Calculated properties

GGA-PBE predicts that α-Al2O3 (R-3c, #167) has a static permittivity of 10.8. As measured, it has a static permittivity of 10 (corundum, microwave ceramic).

GGA-PBEsol predicts that spinel Y2CdS4 (under biaxial strain of +0.5% in the (001) plane) (remark: doubtful) has a static permittivity of 14.4.

GGA-PBEsol gives ZrSi2N4 (R3m, #160) a static permittivity of 30.0.

GGA-PBEsol predicts that Ga3AlP4 (Pmm2, #25) ([100]–[010] shear strain: +3.38%) has a static permittivity of 12.2.